Crystal  Symmetry  Case  Functional  Remark  Surface energy [J/m²]
Ca2CdSb2  Pnma  (001) surface, 8.7 Å film  r2SCAN+rVV10  doubtful: it includes the strain energy of another functional's geometry  0.72
Mg4Ca5Sr  No. 123  (110) facet, 11.1 Å film  DFT-r2SCAN  -  0.56
SnZr3  No. 63  (001) facet, 5.1 Å film  DFT-r2SCAN  -  1.54
Y5LaAs6  No. 12  (010) facet, 6.2 Å film  DFT-HSE06  doubtful: it includes the strain energy of another functional's geometry  1.55
NiCu  C2/m  (001) surface, 17.0 Å film  DFT-PBEsol  -  2.16
PdK4As2  No. 166  (11-20) facet, 8.3 Å film  DFT-PBEsol  -  0.31
TaPt  Pmma  (100) surface, 11.5 Å film  DFT-PBEsol  -  2.53
BiRhSr  No. 11  (010) facet, 11.3 Å film  optB88-vdW  doubtful: it includes the strain energy of another functional's geometry  0.99
SrCaO4  C2/m  (010) surface, 9.5 Å film  DFT-PBEsol  -  0.63
Ti5C4O  No. 71  (001) facet, 15.2 Å film  DFT-r2SCAN  -  3.56
AlMo4Nb5  No. 123  (110) facet, 6.9 Å film  MACE-MPA-0 (machine-learned potential)  -  2.29
Ni8PtCo2  No. 12  (100) facet, 18.4 Å film  SevenNet-l3i5 (machine-learned potential)  -  2.61